formula, space group, system, method, remark, result, expt.
MnC18N5H16O4, "P-1, No. 2", +1.5% uniaxial deformation along [001], r²SCAN+rVV10, -, lowest optical phonon at the zone centre (negative if imaginary) 42.14 cm⁻¹, -
Zr8CoNiGa2, "P422, No. 89", -, MACE-MPA-0 (machine-learned potential), -, lowest optical phonon at the zone centre (negative if imaginary) 79.45 cm⁻¹, -
InGa3PSb3, Amm2, -, PET-MAD-S 1.6 (machine-learned potential), -, lowest optical phonon at the zone centre (negative if imaginary) 47.12 cm⁻¹, -
TiNi2Pt, "P4/mmm, No. 123", -, SevenNet-0 (machine-learned potential), -, lowest optical phonon at the zone centre (negative if imaginary) 91.75 cm⁻¹, -
SbAl7P2As6, "Pm, No. 6", -, PET-OMAD-S (machine-learned potential), -, lowest optical phonon at the zone centre (negative if imaginary) 14.62 cm⁻¹, -
C48H20Cl4, "P-1, No. 2", at p = 2 GPa, PET-MAD-S 1.6+D3(BJ) (machine-learned potential), -, lowest optical phonon at the zone centre (negative if imaginary) 49.22 cm⁻¹, -
Ag3Zn, "Pm-3m, No. 221", cell parameters taken from Ag3Hg, PET-OMAD-S (machine-learned potential), -, lowest optical phonon at the zone centre (negative if imaginary) 74.66 cm⁻¹, -
Pb3Cd2S5, R-3m, -, MACE-MPA-0 (machine-learned potential), -, lowest optical phonon at the zone centre (negative if imaginary) 28.69 cm⁻¹, -
Cd2Cu4S5Se, "P3m1, No. 156", -, PET-OMat-S (machine-learned potential), -, lowest optical phonon at the zone centre (negative if imaginary) 24.40 cm⁻¹, -
Ir6Pt, C2/m, -, DFT (PBEsol), -, lowest optical phonon at the zone centre (negative if imaginary) 130.6 cm⁻¹, -
Y4CGe2, "I4/mmm, No. 139", -, SevenNet-l3i5 (machine-learned potential), -, lowest optical phonon at the zone centre (negative if imaginary) -111.2 cm⁻¹, -
Na2FeC5N6H4O3, "Pnnm, No. 58", -, DFT (PBEsol), -, lowest optical phonon at the zone centre (negative if imaginary) -31.61 cm⁻¹; mean electronic relative permittivity 2.538; long-wavelength refractive index (mean over directions) 1.593, "refractive index 1.56 (orthorhombic, at 589 nm, least principal value)"
Cd5HgS5Te, "P3m1, No. 156", -, r2SCAN meta-GGA, -, lowest optical phonon at the zone centre (negative if imaginary) 18.61 cm⁻¹, -
Cs2KInH4, "Cm, No. 8", -, DFT (PBEsol), -, lowest optical phonon at the zone centre (negative if imaginary) -69.61 cm⁻¹, -
La2BiAs, "P4/mmm, No. 123", -, DFT (PBEsol), -, lowest optical phonon at the zone centre (negative if imaginary) 59.44 cm⁻¹, -
NiSbSn, "R-3m, No. 166", -, PET-OMat-S (machine-learned potential), -, lowest optical phonon at the zone centre (negative if imaginary) 62.85 cm⁻¹, -
ScHfAu4Si2, Amm2, -, DFT (PBEsol), -, lowest optical phonon at the zone centre (negative if imaginary) 45.62 cm⁻¹, -
Sr2AuCuP2, "P-6m2, No. 187", -, PET-OMat-S (machine-learned potential), -, lowest optical phonon at the zone centre (negative if imaginary) 68.93 cm⁻¹, -
AuAg4, "Immm, No. 71", -, DFT (PBEsol), -, lowest optical phonon at the zone centre (negative if imaginary) 56.35 cm⁻¹, -
MgTi3Cu4, R-3m, -, EAM (force field), -, lowest optical phonon at the zone centre (negative if imaginary) 98.37 cm⁻¹, -
Sc2Co2Al, "Immm, No. 71", -, DFT (PBEsol), -, lowest optical phonon at the zone centre (negative if imaginary) 143.1 cm⁻¹, -
Ta3PbC, Cmcm, -, DFT (PBEsol), -, lowest optical phonon at the zone centre (negative if imaginary) 71.72 cm⁻¹, -
Mn3Ni7, "C2/m, No. 12", -, MACE-MPA-0 (machine-learned potential), not the ground state, lowest optical phonon at the zone centre (negative if imaginary) 116.5 cm⁻¹, -
C4H5BrClN3, "P-1, No. 2", at p = 1 GPa, rVV10, -, lowest optical phonon at the zone centre (negative if imaginary) 55.82 cm⁻¹, -